formula & theory & conduction band offset (second layer relative to the first layer) [eV] & valence band offset (first layer relative to the second layer) [eV] & calculated bandgap of the first layer [eV] & calculated bandgap of the second layer [eV] \\
\hline
Al$_{0.3125}$Ga$_{0.6875}$As$_{0.125}$Sb$_{0.875}$/In$_{0.625}$Ga$_{0.375}$As$_{0.75}$Sb$_{0.25}$ heterojunction on GaSb(001) & HSE06+SOC & -0.899 & 0.126 & 0.871 & 0.098 \\